Computed values

r²SCAN+rVV10 shifted to the HSE06 gap gives AlSCl7 in Pc a refractive index at 589 nm for light polarized at 51° to a of 1.83, a refractive index at 589 nm at 38° to the c axis of 1.93 and a refractive index nb at 589 nm of 1.95.
r2SCAN predicts that Zn₅Rh₂Ba₅ in C2/m has a volume per atom of 31 Å3/atom.
r2SCAN predicts that Ga₂ZnY₆ in Immm has a ρλ along the worst axis of 63.5 ×10⁻¹⁶ Ω m².
r2SCAN predicts that Ti₆Bi₇SrO₂₄ in P1 has an average net Bader charge per Sr atom of 1.64 e, an average net Bader charge per Bi atom of 2.01 e, an average net Bader charge per Ti atom of 2.31 e and an average net Bader charge per O atom of -1.23 e.